DFT-PBEsol run on Ti2NbCN2 (Amm2), (100) plane strained biaxially by +1% finished: D(E) averaged from about 0.4 eV below to about 0.4 eV above EF = 0.378 states/eV per atom, strain-induced change in total energy = 4.294 meV atom⁻¹, ⟨σ∥⟩ (tension positive) = 7.075 GPa
DFT-PBEsol run on Li2ZrF6 (P-31m), +0.5% biaxial strain in the (0001) plane (remark: without LO-TO splitting) finished: ω_max(Γ) = 569 cm⁻¹
DFT-PBE run on Al2GeSiO7 (Cm) finished: effective mass of electrons = 0.46 m0
DFT (r2SCAN) run on SnSe, sheet finished: electron affinity = 3.25 eV
DFT (r2SCAN) run on L12 CuNi3, at a pressure of 2 GPa finished: V/N = 10.6 A^3/atom
AM05 run on PtCoGeSi (P2_1/m) finished: theoretical VBM–CBM gap = 0.00 eV
PET-MAD-S 1.6 (machine-learned potential) run on ordered Sr0.5Ba0.5F2 (P4/mmm) finished: V/N = 18.0 A^3/atom
DFT-PBEsol run on BiSc2F9 (Cmmm) finished: G_Hill = 32.10 GPa, E_Hill = 85.41 GPa, VRH Poisson's ratio = 0.331, longitudinal sound velocity vl (polycrystalline) = 6.012 km s⁻¹, polycrystalline shear wave velocity = 3.025 km s⁻¹
DFT (r2SCAN) run on Li3Hg2SbO6 (C2/m) finished: effective mass of electrons = 0.34 m0
hybrid DFT (HSE06) run on KLaNBr (R3m), (11-20) plane strained biaxially by -0.8% finished: theoretical direct gap Eg,dir = 3.595 eV
WC run on BaNiSTe (Pmm2) finished: D(E) averaged from about 0.2 eV below to about 0.2 eV above EF = 0.631 states/eV per atom
DFT-PBEsol run on MgCu2SnS4 (I-4), +1.5% uniaxial strain along [001], other dimensions held finished: hole conductivity effective mass (directional harmonic mean) = 0.235 m0, strain-induced change in total energy = 1.130 meV atom⁻¹, σ (uniaxial, tension positive) = 1.410 GPa